Calculated properties

Q: What does DFT-PBEsol give for a neutral indium vacancy defect (Vac<sub>In</sub>) in Ag<sub>9</sub>ZnIn<sub>2</sub> [P4/mmm] (24-atom cell, μ<sub>i</sub> = μ<sub>i</sub>(pure element))?
A: The ΔE<sub>f</sub> is 1.05 eV.

Q: What does TM give for a (100)-oriented surface of AuSn [Pnma] (17.3 Å thick layer)?
A: The average DOS within approximately ±0.2 eV of the Fermi level is 0.465 states/eV per atom.

Q: What does PET-MAD-S 1.6 (machine-learned potential) give for HfIrIn [P-62m]?
A: The incompressibility is 153 GPa.

Q: What does DFT-r2SCAN give for Ni<sub>3</sub>Fe [P4/mmm]?
A: The cell parameter a is 2.480 Å and the lattice constant c is 7.051 Å.

Task: estimate the SevenNet-l3i5 (machine-learned potential) result for CoNi<sub>2</sub>Cu [I4/mmm].
Answer: frequency of the lowest Γ-point optical mode (negative values denote imaginary frequencies) 182.6 cm-1

Q: What does DFT-PBEsol give for gallium-site indium (In<sub>Ga</sub>) in Sc<sub>2</sub>Ir<sub>3</sub>Ga [P-3m1] (substitution level 1/6) (remark: doubtful)?
A: The average DOS within approximately ±0.4 eV of the Fermi level is 0.227 states/eV per atom.

Q: What does optB88-vdW give for nitrogen-site silicon (Si<sub>N</sub>) (site 2 of 2) in orthorhombic MgGeN<sub>2</sub> (substitution level 1/16) (remark: doubtful: it includes the strain energy of another functional's geometry)?
A: The energy of substitution is 4.82 eV.

Task: estimate the HSE06+D3(BJ) result for RhSbS<sub>3</sub> [P2<sub>1</sub>/m].
Answer: calculated minimum direct band gap 1.113 eV

Q: What does PET-OMat-S (machine-learned potential) give for neutral manganese on the gold site (Mn<sub>Au</sub>) (site 2 of 3) in MnAu<sub>7</sub> [I4/mmm] (32-atom host supercell, Au-rich regime)?
A: The ΔE<sub>f</sub> is 0.10 eV.

Task: estimate the DFT-PBEsol result for MoW3Cr2Pd2N2 [Fmmm].
Answer: mean atomic volume 12.6 Å³/atom

Task: estimate the DFT-HSE06 result for a (110)-oriented surface of InAsO<sub>4</sub> [I4<sub>1</sub>/amd] (9.7 Å thick layer).
Answer: surface energy γ 0.66 J m-2

Task: estimate the r2SCAN+rVV10 result for Y<sub>8</sub>ZnAs<sub>3</sub>Te<sub>4</sub> [R-3m].
Answer: average DOS within approximately ±0.4 eV of the Fermi level 0.383 states/eV per atom

Q: What does DFT-r2SCAN give for selenium-site antimony (Sb<sub>Se</sub>) (site 2 of 5) in Cd<sub>8</sub>S<sub>3</sub>Se<sub>5</sub> [P3m1] (substitution level 1/15)?
A: The energy of substitution is 2.52 eV.

Q: What does HSEsol give for a (100) film of Cu<sub>8</sub>Al (approx. thickness: 8 Å, orientation: {110} (parent cubic basis), substitution: Co for outermost Cu)?
A: The average DOS within approximately ±0.2 eV of the Fermi level is 0.253 states/eV per atom, the near-E<sub>F</sub> spin polarization is -7.29 % and the largest atomic spin magnetic moment is 1.996 Bohr magnetons.

Task: estimate the DFT-PBEsol result for a neutral Fe vacancy (next to 6 Fe, 2 Ga and 5 Ge) in Fe4GaGe3 [R3] (32-atom cell).
Answer: mean outward relaxation of the nearest neighbours around the defect -0.033 Å and largest atomic shift in the host crystal 0.146 Å

Q: What does PBEsol0 give for CdZnSnCaO4 [Pm]?
A: The calculated band gap is 2.23 eV.

Task: estimate the HSE12s result for a (10-10)-oriented surface of Ca<sub>3</sub>Pd<sub>2</sub>In<sub>3</sub>Ge [P-62m] (6.6 Å thick layer).
Answer: WF 2.95 eV

Task: estimate the r2SCAN+SOC result for lanthanum-site barium (Ba<sub>La</sub>) (14-fold site) in La<sub>5</sub>AgPb<sub>3</sub> [P6<sub>3</sub>/mcm] (substitution level 1/20) (remark: doubtful: it includes the strain energy of another functional's geometry).
Answer: energy of substitution 0.29 eV

Task: estimate the vdW-DF-cx result for Ca<sub>10</sub>LiIn [P-1] (remark: doubtful).
Answer: average DOS within approximately ±0.4 eV of the Fermi level 1.028 states/eV per atom

Task: estimate the SG4 result for a (010) film of Y<sub>7</sub>Pd<sub>2</sub>S<sub>2</sub> (thickness t ≈ 15 Å (ordered-cell indices), Bi substitution at the outermost Y sites).
Answer: WF 4.25 eV

Task: estimate the SevenNet-l3i5 (machine-learned potential) result for gold-site silver (Ag<sub>Au</sub>) in MnPd<sub>9</sub>Au<sub>2</sub> [P4/mmm] (substitution level 1/4).
Answer: energy of substitution 0.08 eV

Q: What does BEEF-vdW give for CsRu<sub>2</sub>As<sub>2</sub> [I4/mmm]?
A: The average DOS within approximately ±0.4 eV of the Fermi level is 0.797 states/eV per atom.

Task: estimate the PET-OMat-S (machine-learned potential) result for Fe substituting for In (site 4 of 4) in In2BAs3 [P3m1] (1 in 16).
Answer: energy of substitution 0.81 eV

Q: What does LAK give for CrMoC [Ima2]?
A: The average DOS within approximately ±0.4 eV of the Fermi level is 0.711 states/eV per atom.

Q: What does DFT-PBEsol give for a (001) film of HfZr<sub>2</sub>Rh<sub>3</sub> (thickness t ≈ 15 Å (ordered-cell indices), Ni substitution at the outermost Rh sites)?
A: The average DOS within approximately ±0.2 eV of the Fermi level is 0.682 states/eV per atom.

Q: What does r2SCAN+D3(BJ) give for a neutral Sr-on-Ba antisite in Li2BaSrSb2 [P-3m1] (24-atom cell, from the pure elements) (remark: doubtful: it includes the strain energy of another functional's geometry)?
A: The ΔE<sub>f</sub> is 0.19 eV.

Task: estimate the rVV10 result for Sc3Cu [Immm] (remark: doubtful: it includes the strain energy of another functional's geometry).
Answer: enthalpy of formation -0.11 eV/atom

Q: What does DFT-PBEsol give for V<sub>3</sub>Ru<sub>2</sub>Fe<sub>2</sub> [R-3m]?
A: The net magnetization is 0.27 μB/atom.

Q: What does DFT-PBEsol give for the (001) surface of KCN [Pmmn] (21.1 Å film)?
A: The conduction band minimum below the vacuum level is 1.95 eV.

Task: estimate the HISS result for Cu<sub>2</sub>Sn<sub>3</sub>Pb [Pn-3m].
Answer: mean atomic volume 22.9 Å³/atom

Task: estimate the BEEF-vdW result for a neutral silicon vacancy defect (Vac<sub>Si</sub>) in Mg<sub>3</sub>RhAl<sub>3</sub>Si<sub>2</sub> [P31m] (cell size N<sub>atoms</sub> = 54) (remark: doubtful).
Answer: average DOS within approximately ±0.4 eV of the Fermi level 0.302 states/eV per atom

Q: What does DFT-HSE06 give for the (110) surface of V2Mo [I4/mmm] (8.5 Å film)?
A: The average DOS within approximately ±0.2 eV of the Fermi level is 0.769 states/eV per atom.